We ran rev-vdW-DF2 on trisilylamine adsorbed on bare TiN(111), ending in Ti (adsorbed as the whole molecule, 1.08 per square nanometre) (remark: the same calculation in r2SCAN+rVV10 missed its lab check; may include a change of the slab's magnetic state; at best metastable, as a reacted form is lower in r2SCAN+rVV10) and found that its Ead (negative values indicate attraction to the surface) is -6.59 eV.
We ran rev-vdW-DF2//r²SCAN+rVV10 on atomic Cl adsorbed on amorphous SiO2 with 4.1 Si-CH3 per nm² (θ = 0.69 nm⁻²) (remark: not checked against measurements; one small patch, and a learned potential made the glass; at best metastable, as a reacted form is lower in r2SCAN+rVV10) and found that its Ead (negative values indicate attraction to the surface) is -0.47 eV and its adsorption energy with respect to 1/2 Cl₂(g) is 0.95 eV.
When HBr adsorbed on the clean Ru(0001) surface (adsorbed as the whole molecule, 0.99 per square nanometre) is calculated with rev-vdW-DF2 (remark: the same calculation in r2SCAN+rVV10 missed its lab check; at best metastable, as a reacted form is lower in r2SCAN+rVV10), the Ead (negative values indicate attraction to the surface) is -0.49 eV.
We ran RPA+rSE@PBEsol//r²SCAN+rVV10 on ZnEt2 adsorbed on bare anatase TiO2(101) (adsorbed as the whole molecule, 0.52 per square nanometre) (remark: not checked against measurements; probably bound too strongly, as single excitations are large) and found that its Ead (negative values indicate attraction to the surface) is -1.32 eV.